Computed values

all-amorphous HfO₂-on-In₂O₃ stack, O vacancy with added F (charge +1; 2.3 Å into the amorphous HfO2 from the interface; nearest its centre are F at 0.0 Å, In at 2.2 Å and Hf at 2.3 Å) in a stack / PBEsol on HSE06 geometries (remark: atoms' shifts narrowly missed their lab check; one small model of the interface) / initial-state O 1s core-electron binding energy shift (ΔCEBE) induced by the defect on one atom lying 3.8 Å from its centre, the higher in value of 2 classes at that radius 0.18 eV
a-SiO₂ on a-InGaZnO₄ (model 2), O vacancy with 2 N in place of 2 O beside it (charge +6; 4.0 Å into the amorphous InGaZnO4 from the interface; nearest its centre are N at 1.0 Å, N at 1.0 Å and O at 2.6 Å) in a stack / PBEsol on HSE06 geometries (remark: atoms' shifts narrowly missed their lab check; one small model of the interface; includes a wider rearrangement of the stack; an unsure alignment; atoms move off their sites; the defect has rebonded away from its first site) / defect-induced initial-state O 1s core-level shift for one atom 3.8 Å from the defect center 0.43 eV / defect-induced initial-state O 1s binding-energy shift averaged over 2 atoms 4.0 Å from the defect center 0.78 eV / defect-induced initial-state Ga 2p core-level shift for one atom 4.0 Å from the defect center 0.84 eV / defect-induced initial-state Ga 2p core-level shift for one atom 4.1 Å from the defect center 1.00 eV / defect-induced initial-state O 1s core-level shift for one atom 4.2 Å from the defect center 1.65 eV / defect-induced initial-state O 1s core-level shift for one atom 4.4 Å from the defect center 1.57 eV